DFT results

* skutterudite cobalt triarsenide, electron self-trapping: r²SCAN (remark: no self-trapped carrier was found) trapping energy 0.00 eV
* SrSn₂Cl₆·5H₂O (C2/c), Sb_Sn, Δμ from equilibrium with the host's decomposition products: r²SCAN+rVV10 with HSE06 band edges formation energy with Fermi level at valence band top (charge +1) -1.40 eV, formation energy with Fermi level at valence band top (charge 0) 1.29 eV, formation energy with Fermi level at valence band top (charge -1) 3.79 eV, formation energy with Fermi level at valence band top (charge -2) 7.10 eV, formation energy with Fermi level at valence band top (charge -3) 10.53 eV
* LaTlGeSe₄ (Pbca), Sb_Ge, optimal growth conditions for forming the defect: r²SCAN+rVV10 with HSE06 band edges (remark: further charges may be stable) formation energy with Fermi level at valence band top (charge +1) 0.05 eV, formation energy with Fermi level at valence band top (charge 0) 1.20 eV, formation energy with Fermi level at valence band top (charge -1) 2.22 eV
* 2H-silver aluminum oxide, Si_Al: HSE (remark: further charges may be stable) transition level above valence band (+1/0) 2.77 eV, transition level below conduction band (+1/0) 0.07 eV
* YDy₂K₃Te₆ (C2/m), V_K[0], at (0, 0.33, 0), Wyckoff 4g, in the K-rich regime: r²SCAN+rVV10 formation energy 3.10 eV
* 4H-silicon carbide, Sc_Si–B_C complex: HSE (remark: B_C–Sc_Si(+3) can rearrange into a lower defect; B_C–Sc_Si(+3) has rearranged away from the named sites; B_C–Sc_Si can rearrange into a lower defect) transition level above valence band (+3/0) 0.17 eV, transition level below conduction band (+3/0) 2.97 eV
* Ca₂PN₃ (Cmce), (010) surface, outermost layer Ca, subsurface N, from the bulk band edges: r²SCAN electron affinity -0.69 eV
* AlNaCs₂P₂ (Ibam): r²SCAN+rVV10 volume 28.4 Å³/atom